At the r2SCAN+rVV10 level, the etch step HF(g) → F (on 1 Al) + H (on 1 O), with the surface's O-Al and O-Al parted (HF splitting its H-F bond, starting over Al and O) on amorphous Al2O3 with 7.2 F per nm² (1.11 nm² cell) (remark: one patch of a glass that a learned potential made; the surface is metastable, as it has a lower form; charges from the smooth valence density) shows a Bader charge of the reacting Al atom at the transition state of 2.50 e, a Bader charge of the reacting O atom at the transition state of -1.66 e, a Bader charge of the reacting F atom at the transition state of -0.79 e and a Bader charge of the reacting H atom at the transition state of 0.71 e.